Q: What does HSE06 on r2SCAN geometries give for Si-doped GaAlAs2 (P-4m2, 3.12% of As sites substituted, 6.8×10²⁰ cm⁻³) (ordered alloy phase, periodic dopants in the neutral charge state, undoped r2SCAN lattice vectors, spin-orbit effects omitted) (remark: this method missed its lab check)?
A: The calculated change in E_g with doping (host-like valence edge to host-like conduction edge) is -0.094 eV.

Task: estimate the hybrid DFT (HSE06) result for a Ga vacancy defect adjacent to Mn at the Ga position in wurtzite gallium mononitride (space group No. 186) (charge -2, spin 3/2, about Cs symmetry, nucleus: Ga with 4 N at 1.94 to 1.96 Å, 3.18 Å from the atom with the most spin) (remark: may be spin-contaminated).
Answer: C_Q(⁶⁹Ga) 4.80 MHz, EFG asymmetry (V_xx − V_yy)/V_zz 0.09, ∫(ρ↑ − ρ↓) dV over the atom's Voronoi cell 0.004 electrons, s-orbital spin population in the atom's PAW sphere 0.002 electrons and p contribution to the site's PAW-sphere spin magnetisation 0.001 electrons

Task: estimate the HISS result for substitutional O in C (carbon) (space group No. 227) (N↑ − N↓ equivalent to 1 μB at q = +1 and 0 μB at q = 0) (remark: the spin is unsure; may be a broken-symmetry spin state; other motions may carry the capture; the carrier changes its orbital on the way; such barriers missed their lab check, and real ones can be far lower).
Answer: non-radiative hole-capture barrier by Marcus theory, starting from charge state 0 0.34 eV

Q: What does optB86b-vdW on r2SCAN geometries give for dissolved Ca in ZrB2 (zirconium boride) (space group No. 191) (chemical potentials bounded by the elemental phases or spontaneous vacancy formation, competing compounds not considered) (remark: the same calculation in r2SCAN missed its lab check; may not be converged with the cell's size; this route is in doubt)?
A: The equilibrium activation energy Q for diffusion via Zr vacancies in the Zr-rich limit, measured from its lowest-energy site is 11.33 eV and the activation energy for Zr-vacancy-mediated diffusion at equilibrium under B-rich conditions, referenced to the most stable site is 8.17 eV.

Q: What does r2SCAN+rVV10 give for the etch step *Ga + *AsH2 + HCl(g) → *Ga-Cl + AsH3(g) (HCl turning AsH2 into AsH3, with its Cl going to Ga; once the site has reacted with 2 HCl) on clean In0.5Ga0.5As(110) surface (1.46 nm² supercell) (remark: not checked against measurements; the alloy is an ordered stand-in)?
A: The E_ads = E(surface + reactant) − E(surface) − E(reactant) is -0.58 eV, the reaction energy ΔE_r (free reactants → free products) is -0.54 eV and the E(adsorbed products) − E(separated reactants) is -0.15 eV.

Task: estimate the hybrid DFT (HSE06) result for the F interstitial adjacent to Cl at the C position in 4H-carborundum (4H polytype, charge +1, spin 1/2, on the hexagonal site of C, about C1 symmetry, nucleus: Si with 3 C at 1.83 to 1.84 Å, 1 Cl at 2.55 Å and 1 Si at 2.63 Å, with the most spin) (remark: the isotropic part lacks core polarization).
Answer: isotropic HFCC of ²⁹Si -102 MHz and anisotropic ²⁹Si hyperfine constant b (A∥ = a + 2b) -45.7 MHz

Task: estimate the HISS result for O at an interstitial site near the interface between (0001)-oriented 4H-SiC and its Al2O3 overlayer (depth 0.4 Å in the amorphous Al2O3 from interface 2 with the C-face (000-1) 4H-SiC, bonds to 1 Al and 1 C when charged +1, to 1 Al and 1 C when charged 0) (remark: one site in one model; the same calculation in HSE06 missed its lab check).
Answer: (+1/0) charge transition level above the VBM of 4H-SiC 0.13 eV

Task: estimate the DFT (r2SCAN) result for an O atom (bonded to 3 In and 1 Ga; to 2 In and 1 Ga without the defect; 2.58 Å from the defect) at interstitial H (charge -1; as H on metal; nearest metals Ga at 1.8 Å, In at 2.0 Å, In at 2.1 Å, Ga at 3.0 Å and Ga at 3.6 Å) in amorphous In-Ga oxide (In:Ga = 1:2) (remark: such values missed their lab check; a learned potential made the glass; usually not the lowest form at this charge).
Answer: ¹⁷O quadrupole coupling constant (C_Q) -2.07 MHz and electric-field-gradient (EFG) asymmetry η 0.11